DFT results

formula & symmetry & case & method & atomic volume [Å³/atom] \\
\hline
MgAl₂ZrO₆ & Imm2, no. 44 & - & DFT-PBEsol & 9.5 \\
SnGeSb₄Te₈ & Cm, no. 8 & +1.2% biaxial strain in the (001) plane & DFT-PBEsol & 32.7 \\
SrB₆ & Pm3̄m, no. 221 & -0.8% uniaxial strain along [110] & DFT-PBEsol & 10.4 \\
AgAu₂N & P4/mmm, no. 123 & -0.5% biaxial strain in the (001) plane & DFT-PBE & 20.1 \\